Computed values

According to r²SCAN, K2LiGa3F12 in R-3m has a distance to the next valence band of 0.00 eV. According to r²SCAN, BiYSr₂O₆ in C2/m has a distance to the next valence band of 0.07 eV. At the r²SCAN level, K5LaO4 in Immm shows a distance to the next valence band of 0.00 eV. According to r2SCAN+rVV10, C₇H₈Br₃N in P2₁/c has a distance to the next valence band of 0.00 eV. At the r²SCAN level, NbTaO₄ in I4₁md shows a distance to the next valence band of 0.00 eV. At the r2SCAN+rVV10 level, C12H18N6O in C2/c shows a distance to the next valence band of 0.04 eV. At the r2SCAN+rVV10 level, MgBa₂S₃ in Pnma shows a distance to the next valence band of 0.00 eV. According to r2SCAN+rVV10, YTm₂Tl₃S₆ in C2/m has a distance to the next valence band of 1.02 eV. According to r2SCAN+rVV10, LiNa₂RbCl₄ in Cmcm has a distance to the next valence band of 0.00 eV. According to r2SCAN+rVV10, MgSb2Se4 in C2/m has a distance to the next valence band of 0.38 eV. According to r2SCAN+rVV10, ZnMgLa₂Te₅ in Cmc2₁ has a distance to the next valence band of 0.05 eV. According to r2SCAN+rVV10, Ba2Ce3S8 in C2/m has a distance to the next valence band of 0.01 eV.